First-principles data

Q: What does binary-encounter-Bethe (BEB) theory on G0W0 levels//ωB97X-D3(BJ) give for gaseous AlMe2(iBu) (name: isobutyldimethylaluminium) (remark: not checked against measurements)?
A: The total electron-impact ionization cross section Q_ion(10 eV) is 0.0850 Å², the total electron-impact ionization cross section Q_ion(12 eV) is 0.746 Å², the total electron-impact ionization cross section Q_ion(15 eV) is 3.15 Å², the total electron-impact ionization cross section Q_ion(20 eV) is 8.46 Å², the total electron-impact ionization cross section Q_ion(30 eV) is 15.7 Å² and the total electron-impact ionization cross section Q_ion(50 eV) is 21.1 Å².

Task: estimate the binary-encounter-Bethe (BEB) theory on G0W0 levels//ωB97X-D3(BJ) result for gaseous Ta(SiMe3)F4 (name: tetrafluoro(trimethylsilyl)tantalum) (remark: not checked against measurements).
Answer: total electron-impact ionization cross section Q_ion(10 eV) 0.0538 Å², total electron-impact ionization cross section Q_ion(12 eV) 0.470 Å², total electron-impact ionization cross section Q_ion(15 eV) 1.72 Å², total electron-impact ionization cross section Q_ion(20 eV) 6.12 Å², total electron-impact ionization cross section Q_ion(30 eV) 13.0 Å² and total electron-impact ionization cross section Q_ion(50 eV) 19.0 Å²

Task: estimate the binary-encounter-Bethe (BEB) theory on G0W0 levels//ωB97X-D3(BJ) result for gaseous RhCl2(OH) (name: dichloro(hydroxo)rhodium) (remark: not checked against measurements; a ground state's spin is unsure).
Answer: total electron-impact ionization cross section Q_ion(10 eV) 0.00188 Å², total electron-impact ionization cross section Q_ion(12 eV) 0.513 Å², total electron-impact ionization cross section Q_ion(15 eV) 2.26 Å², total electron-impact ionization cross section Q_ion(20 eV) 5.56 Å², total electron-impact ionization cross section Q_ion(30 eV) 9.96 Å² and total electron-impact ionization cross section Q_ion(50 eV) 13.6 Å²